DFT results

crystal; symmetry; system; functional; ZPL energy for hole capture by the -1 charge state [eV]; reorganization energy for hole capture by the q = -1 defect [eV]; average phonon energy ⟨ħω⟩ for hole trapping at a defect of charge -1 [meV]; lower-bound Huang-Rhys factor for capture of a hole by the defect with charge -1; classical hole capture barrier from the configuration coordinate diagram (initial charge -1) [eV]; vertical emission energy for radiative hole capture by the -1 state [eV]
Ba3(AsO4)2; R-3m; hydrogen in an interstitial position; r2SCAN with HSE06 band edges; 3.81; 1.53; 51; 29.8; 0.85; 2.28